Simulation summary

| Formula | Case | Functional | Remark | Result |
|---|---|---|---|---|
| a-InGaZnO₄ at a low density of 5.53 g/cm³ | O atom (bonded to 1 In, 1 Ga and 1 Zn; 2.75 Å from the defect) at interstitial H (charge +1; as a hydroxyl; nearest metals In at 2.6 Å, Ga at 2.6 Å, In at 3.0 Å, Ga at 3.0 Å and Zn at 3.5 Å) | r2SCAN meta-GGA | such values missed their lab check; a learned potential made the glass; includes a lasting rearrangement of the glass | ¹⁷O QCC (C_Q) 5.02 MHz; quadrupolar asymmetry 0.20 |
| amorphous phase of In-Ga-Zn-O with 1:3:6 cation stoichiometry | O atom (bonded to 1 Ga and 2 Zn; 3.24 Å from the defect) at interstitial H (charge +1; as a hydroxyl; nearest metals Zn at 2.5 Å, Zn at 2.5 Å, Zn at 2.5 Å, In at 2.6 Å and Zn at 3.1 Å) | HSE06 on r2SCAN geometries | such values missed their lab check; a learned potential made the glass | ¹⁷O QCC (C_Q) 5.37 MHz |
| amorphous In-Ga-Zn oxide (In:Ga:Zn = 5:1:6) | O atom (bonded to 1 In, 1 Ga and 2 Zn; 3.20 Å from the defect) at an O vacancy holding two H (charge 0; as two H on metals; the missing O was bonded to 1 In and 3 Zn; nearest metals Zn at 1.9 Å, Zn at 1.9 Å, In at 2.1 Å, Zn at 2.2 Å and In at 3.6 Å) | HSE06 on r2SCAN geometries | such values missed their lab check; a learned potential made the glass | ¹⁷O QCC (C_Q) -3.66 MHz |
| amorphous phase of In-Ga-Zn-O with 3:2:1 cation stoichiometry | O atom (bonded to 3 In and 1 Ga; 3.96 Å from the defect) at interstitial H (charge +1; as a hydroxyl; nearest metals In at 2.6 Å, Ga at 2.6 Å, In at 2.8 Å, In at 3.1 Å and In at 3.1 Å) | LAK on r2SCAN geometries | such values missed their lab check; a learned potential made the glass; includes a lasting rearrangement of the glass | ¹⁷O QCC (C_Q) 1.57 MHz |
| amorphous In-Zn-O with In:Zn = 1:3 | O atom (bonded to 1 In and 3 Zn; 3.42 Å from the defect) at an O vacancy (charge +2; the missing O was bonded to 2 In and 2 Zn; nearest metals In at 2.2 Å, Zn at 2.5 Å, Zn at 2.5 Å, In at 2.7 Å and In at 3.2 Å) | LAK on r2SCAN geometries | such values missed their lab check; a learned potential made the glass | ¹⁷O QCC (C_Q) 3.96 MHz |
| amorphous In-Ga-Zn oxide (In:Ga:Zn = 1:1:2) | O atom (bonded to 1 In and 3 Zn; to 1 In and 2 Zn without the defect; 2.76 Å from the defect) at interstitial H (charge -1; as a hydroxyl; nearest metals Zn at 2.4 Å, Zn at 2.4 Å, Zn at 2.5 Å, Ga at 2.8 Å and In at 3.0 Å) | HSE06 on r2SCAN geometries | such values missed their lab check; a learned potential made the glass; it may ionize in a larger cell; metals trap two of the electrons, and in HSE06 such forms are almost never as stable as charge +1 | ¹⁷O QCC (C_Q) 4.19 MHz |
| amorphous phase of In-Ga-Zn-O with 3:1:2 cation stoichiometry | O atom (bonded to 1 In and 3 Zn at 1.95 to 2.25 Å), defect-free, quenched sample 1 | LAK on r2SCAN geometries | such values missed their lab check; a learned potential made the glass | ¹⁷O QCC (C_Q) 1.43 MHz |
| amorphous In-Ga-O with In:Ga = 3:1 | O atom (bonded to 1 In and 2 Ga; 2.74 Å from the defect) at an O vacancy (charge +2; the missing O was bonded to 2 In and 1 Ga; nearest metals In at 2.4 Å, In at 2.5 Å, Ga at 3.0 Å, In at 3.2 Å and Ga at 3.4 Å) | HSE06 on r2SCAN geometries | such values missed their lab check; a learned potential made the glass | ¹⁷O QCC (C_Q) 5.23 MHz |
| amorphous Ga-Zn-O with Ga:Zn = 5:1 | O atom (neighbours Ga at 1.85 Å (which has 4 O), Ga at 1.92 Å (4 O), Ga at 1.99 Å (4 O); 2.22 Å from the defect) at an O vacancy (charge +2; the missing O was bonded to 4 Ga; nearest metals Ga at 1.9 Å, Ga at 2.1 Å, Ga at 2.2 Å, Ga at 2.4 Å and Ga at 3.6 Å) | LAK on r2SCAN geometries | such values missed their lab check; a learned potential made the glass | ¹⁷O QCC (C_Q) 6.00 MHz; quadrupolar asymmetry 0.70 |
| amorphous phase of In-Ga-Zn-O with 1:3:2 cation stoichiometry | O atom (bonded to 1 In, 1 Ga and 1 Zn; 3.77 Å from the defect) at an O vacancy (charge 0; the missing O was bonded to 2 In, 1 Ga and 1 Zn; nearest metals In at 1.8 Å, In at 1.9 Å, Ga at 2.2 Å, Zn at 2.5 Å and Ga at 3.6 Å) | LAK on r2SCAN geometries | such values missed their lab check; a learned potential made the glass | ¹⁷O QCC (C_Q) 4.90 MHz |
| amorphous phase of In-Ga-Zn-O with 3:1:1 cation stoichiometry | O atom (bonded to 2 In and 2 Zn; 3.10 Å from the defect) at an O vacancy (charge 0; the missing O was bonded to 3 In; nearest metals In at 1.7 Å, In at 1.8 Å, In at 2.2 Å, In at 3.2 Å and Ga at 3.6 Å) | LAK on r2SCAN geometries | such values missed their lab check; a learned potential made the glass; the sign means little, as η is near 1 | ¹⁷O QCC (C_Q) -2.91 MHz |
| amorphous phase of In-Ga-Zn-O with 4:2:3 cation stoichiometry | O atom (bonded to 2 In and 2 Ga; to 2 In and 1 Ga without the defect; 3.24 Å from the defect) at an O vacancy holding one H (charge -1; as H on metal; the missing O was bonded to 2 In and 1 Ga; nearest metals In at 1.9 Å, In at 2.1 Å, Ga at 2.9 Å, In at 3.1 Å and Ga at 3.2 Å) | LAK on r2SCAN geometries | such values missed their lab check; a learned potential made the glass; it may ionize in a larger cell; metals trap two of the electrons, and in HSE06 such forms are almost never as stable as charge +1; includes a lasting rearrangement of the glass | ¹⁷O QCC (C_Q) 1.91 MHz |
| amorphous phase of In-Ga-Zn-O with 2:1:1 cation stoichiometry | O atom (neighbours In at 2.08 Å (which has 5 O), In at 2.13 Å (6 O), In at 2.16 Å (5 O); 2.86 Å from the defect) at an O vacancy (charge 0; the missing O was bonded to 2 In and 2 Zn; nearest metals Zn at 1.6 Å, Zn at 1.9 Å, In at 2.1 Å, In at 2.5 Å and Ga at 3.4 Å) | HSE06 on r2SCAN geometries | such values missed their lab check; a learned potential made the glass | ¹⁷O QCC (C_Q) 4.53 MHz; quadrupolar asymmetry 0.67 |
| amorphous Ga-Zn-O with Ga:Zn = 1:1 | O atom (bonded to 2 Ga and 1 Zn at 1.85 to 1.96 Å), defect-free, quenched sample 2 | r2SCAN meta-GGA | such values missed their lab check; a learned potential made the glass | ¹⁷O QCC (C_Q) 4.65 MHz; quadrupolar asymmetry 0.45 |
| amorphous Ga-Zn-O with Ga:Zn = 2:1 | O atom (bonded to 3 Ga at 1.84 to 1.95 Å), defect-free, quenched sample 1 | LAK on r2SCAN geometries | such values missed their lab check; a learned potential made the glass | ¹⁷O QCC (C_Q) 4.59 MHz |
| amorphous In-Zn-O with In:Zn = 1:2 | O atom (bonded to 3 In and 1 Zn; 2.68 Å from the defect) at an O vacancy (charge +2; the missing O was bonded to 4 In; nearest metals In at 2.1 Å, In at 2.2 Å, In at 2.4 Å, In at 2.8 Å and Zn at 3.0 Å) | HSE06 on r2SCAN geometries | such values missed their lab check; a learned potential made the glass; includes a lasting rearrangement of the glass; the sign means little, as η is near 1 | ¹⁷O QCC (C_Q) -3.21 MHz |
| amorphous phase of In-Ga-Zn-O with 4:1:1 cation stoichiometry | O atom (bonded to 3 In and 1 Zn; 3.55 Å from the defect) at interstitial H (charge -1; as a hydroxyl; nearest metals In at 2.6 Å, In at 2.6 Å, Zn at 2.7 Å, In at 2.8 Å and In at 2.8 Å) | r2SCAN meta-GGA | such values missed their lab check; a learned potential made the glass; metals trap two of the electrons, and in HSE06 such forms are almost never as stable as charge +1 | ¹⁷O QCC (C_Q) -2.93 MHz; quadrupolar asymmetry 0.79 |
| amorphous phase of In-Ga-Zn-O with 2:1:2 cation stoichiometry | O atom (bonded to 1 Ga and 2 Zn; to 1 In and 2 Zn without the defect; 2.68 Å from the defect) at interstitial H (charge -1; as a hydroxyl; nearest metals Ga at 2.5 Å, Ga at 2.6 Å, Zn at 2.7 Å, Zn at 2.7 Å and Zn at 3.0 Å) | r2SCAN meta-GGA | such values missed their lab check; a learned potential made the glass; it may ionize in a larger cell; metals trap two of the electrons, and in HSE06 such forms are almost never as stable as charge +1; includes a lasting rearrangement of the glass | ¹⁷O QCC (C_Q) 4.58 MHz; quadrupolar asymmetry 0.38 |
| amorphous In-Ga-O with In:Ga = 1:1 | O atom (bonded to 4 In; 2.85 Å from the defect) at interstitial H (charge +1; as a hydroxyl; nearest metals In at 2.6 Å, In at 2.7 Å, In at 2.7 Å, In at 3.0 Å and Ga at 3.0 Å) | r2SCAN meta-GGA | such values missed their lab check; a learned potential made the glass; includes a lasting rearrangement of the glass; the sign means little, as η is near 1 | ¹⁷O QCC (C_Q) -2.19 MHz; quadrupolar asymmetry 0.92 |
| amorphous In₂O₃ | O atom (bonded to 4 In; 3.53 Å from the defect) at interstitial H (charge +1; as a hydroxyl; nearest metals In at 2.5 Å, In at 2.5 Å, In at 2.7 Å, In at 2.8 Å and In at 2.9 Å) | LAK on r2SCAN geometries | such values missed their lab check; a learned potential made the glass | ¹⁷O QCC (C_Q) 1.72 MHz |
| amorphous In-Ga-Zn oxide (In:Ga:Zn = 1:2:1) | O atom (bonded to 2 In and 1 Zn; 3.66 Å from the defect) at interstitial H (charge -1; as H on metal; nearest metals Zn at 1.6 Å, In at 2.2 Å, Ga at 2.2 Å, Ga at 3.3 Å and Zn at 3.6 Å) | LAK on r2SCAN geometries | such values missed their lab check; a learned potential made the glass; usually not the lowest form at this charge; includes a lasting rearrangement of the glass | ¹⁷O QCC (C_Q) 5.26 MHz |
| amorphous In-Ga-O with In:Ga = 2:1 | O atom (bonded to 1 In and 2 Ga; 3.16 Å from the defect) at interstitial H (charge +1; as a hydroxyl; nearest metals In at 2.4 Å, In at 2.6 Å, In at 2.7 Å, In at 2.7 Å and Ga at 2.9 Å) | HSE06 on r2SCAN geometries | such values missed their lab check; a learned potential made the glass | ¹⁷O QCC (C_Q) 4.83 MHz |
| amorphous phase of In-Ga-Zn-O with 10:1:1 cation stoichiometry | O atom (bonded to 3 In; 3.34 Å from the defect) at interstitial H (charge -1; as a hydroxyl; nearest metals In at 2.6 Å, Zn at 2.6 Å, In at 2.7 Å, In at 2.8 Å and Zn at 2.9 Å) | LAK on r2SCAN geometries | such values missed their lab check; a learned potential made the glass; it may ionize in a larger cell; metals trap two of the electrons, and in HSE06 such forms are almost never as stable as charge +1 | ¹⁷O QCC (C_Q) 3.91 MHz |
| amorphous phase of In-Ga-Zn-O with 2:2:1 cation stoichiometry | O atom (bonded to 2 In and 1 Ga at 1.88 to 2.23 Å), defect-free, quenched sample 1 | r2SCAN meta-GGA | such values missed their lab check; a learned potential made the glass; the sign means little, as η is near 1 | ¹⁷O QCC (C_Q) -4.28 MHz; quadrupolar asymmetry 0.95 |